## NiI3 in P321
DFT (PBEsol) results
electronic DOS in a window of about ±0.4 eV centered on the Fermi energy: 1.035 states/eV per atom
electron spin polarization in an energy window around EF: -4.81 %
largest on-site spin moment: 0.464 μ_B

## SrNi2Ge in R-3m, (10-10) surface, 9.4 Å film
HISS results
remark: doubtful
electronic DOS in a window of about ±0.2 eV centered on the Fermi energy: 0.278 states/eV per atom

## Mg2CdHgTe2Se2 in P1
r2SCAN meta-GGA results
mean atomic volume: 30.9 Å3/atom

## R-phase bismuth ferrite, Li substituting for Fe (Li_Fe), on 1 of 8 sublattice sites
r2SCAN meta-GGA results
ΔE_sub: 0.95 eV

## FeSb2O6, thin (100)-oriented layer, thickness ≈ 9 Å, S substituted for the outermost O
HISS results
remark: doubtful: the run may have ended in a false, metastable or unconverged electronic or spin state
magnetization M: 0.44 μB/atom

## Ga2AlAsSe3 in Cm
PET-OMAD-S (machine-learned potential) results
compression modulus: 38 GPa

## MnPt3Cu in Cmcm
AM05 results
remark: not the ground state; doubtful: it includes the strain energy of another functional's geometry
formation energy per atom: -0.19 eV per atom

## MgRh2 in Fd-3m, Pb substituting for Mg, 12.5% Pb
DFT (PBEsol) results
electronic DOS in a window of about ±0.4 eV centered on the Fermi energy: 1.072 states/eV per atom

## La2RhCo3As4 in C222
HSE03 results
electronic DOS in a window of about ±0.4 eV centered on the Fermi energy: 0.407 states/eV per atom
electron spin polarization in an energy window around EF: -5.41 %
largest on-site spin moment: 1.877 μ_B

## Ta3Nb5 in P4/mmm, (110) surface, 11.6 Å film
HSE06 hybrid DFT results
work function φ: 4.72 eV

## CaYSc2Se4 in P2/m
r2SCAN meta-GGA results
electronic DOS in a window of about ±0.4 eV centered on the Fermi energy: 0.502 states/eV per atom

## FeSbSe in P2_1/c
HSE06 hybrid DFT results
calculated VBM–CBM gap: 1.23 eV

## MgLaNO in Pca2_1, Bi substituting for Mg (Bi_Mg), on 1 of 8 sublattice sites
r2SCAN+D3(BJ) results
ΔE_sub: 5.57 eV

## Mg2NiAu4 in I4/mmm, neutral Ni vacancy, 28-atom cell, from the pure elements
DFT (PBEsol) results
defect formation energy: 1.09 eV

## Ba3Zr2TaO9 in P-3m1, Hf substituting for Zr (Hf_Zr), on 1 of 4 sublattice sites
PET-OMat-S (machine-learned potential) results
ΔE_sub: -0.30 eV

## Cd4Hg4S5Te3 in Pm, Sb substituting for Cd (Sb_Cd) (site 1 of 4), on 1 of 8 sublattice sites
DFT (PBEsol) results
calculated HOMO-LUMO energy gap ΔEHL: 0.000 eV

## Ag2ZnSiO4(100) surface in I-4, 4.9 Å thick film
r2SCAN meta-GGA results
surface energy γ: 0.77 J m⁻²

## NbSiSe in P4/nmm, 2D slab, 2-layer-thick film
HSE06+D3(BJ) results
electronic DOS in a window of about ±0.2 eV centered on the Fermi energy: 0.308 states/eV per atom

## Sc5Ti3N8 in R-3m
r2SCAN+D3(BJ) results
electronic DOS in a window of about ±0.4 eV centered on the Fermi energy: 0.252 states/eV per atom

## LaPdSi(110) surface in I4_1md, 12.0 Å thick film
MS-PBEl results
work function φ: 3.39 eV

## Ti3Zn2Ga(100) surface in Cmmm, 4.0 Å thick film
r2SCAN+SOC results
electronic DOS in a window of about ±0.2 eV centered on the Fermi energy: 1.918 states/eV per atom

## Pd8SbSe2 in C2/m
HISS results
calculated VBM–CBM gap: 0.00 eV

## Ta5Fe in P4/mmm
PET-OMat-S (machine-learned potential) results
mean atomic volume: 17.0 Å3/atom

## NiAs-type SnCu, Au substituting for Sn (Au_Sn), on 1 of 16 sublattice sites
WC results
electronic DOS in a window of about ±0.4 eV centered on the Fermi energy: 0.331 states/eV per atom